| Crystal | Symmetry | System | Functional | Remark | Result |
|---|---|---|---|---|---|
| 2H-aluminum nitride | - | N_i center, charge +3, Cs symmetry, atom: the defect's N, with 1 N and 1 Al as neighbours | r²SCAN | - | bond angle θ(N-N-Al) 105 ° |
| 4H-silicon carbide | - | Mo_Si center, 4H polytype, quasi-cubic silicon site, q = +1, 1 unpaired spin, without phonon-carrier scattering, orientation-averaged | HSE06 (partly with r²SCAN force constants) + T-matrix and Boltzmann transport | the same calculation in r2SCAN missed its lab check on dopants that give free carriers; the defect's scattering is probably a little low; leaves out scattering by the defect's spin or reorientation; rough, as it's largely extrapolated to long waves; rough, as its electronic state depends on the k-points; the force constants are rough | lattice part of the thermal conductivity at 300 K with 1 × 10²¹ defects per cm³ 59.5 W/m-K |
| amorphous In-Ga-O with In:Ga = 2:1 | - | O atom (neighbours In at 2.04 Å (which has 5 O), In at 2.15 Å (6 O), In at 2.31 Å (6 O)), defect-free quenched configuration #3, spectral broadening 1 eV, measured ZnO peak used as the energy calibration standard | r²SCAN with a full core hole | such values missed their lab check; a learned potential made the glass | E_onset (O K-edge, σ = 0.25 Mb) 530.89 eV; O K-edge XAS centroid (528–548 eV) 538.21 eV; X-ray absorption peak energy E_p (O K edge, 1st of 3 peaks) 532.9 eV; energy position of oxygen K-edge XANES peak 2 of 3 536.5 eV; O K-edge XANES peak position (peak 3 of 3) 539.3 eV |
| HfSiO4 | I41/amd | P on Si's site next to Y on Hf's site, charge +1, spin 1/2, about Cs symmetry, nucleus: O with 1 Si at 1.69 Å, 1 Hf at 2.25 Å and 1 Y at 2.48 Å, with the most spin | PBEsol on HSE06 geometries | - | ¹⁷O A_iso -12.4 MHz; anisotropic ¹⁷O hyperfine coupling constant b (A∥ = a + 2b) -47.9 MHz; ¹⁷O quadrupole coupling constant -3.67 MHz; Voronoi atomic spin population ρ 0.326 electrons |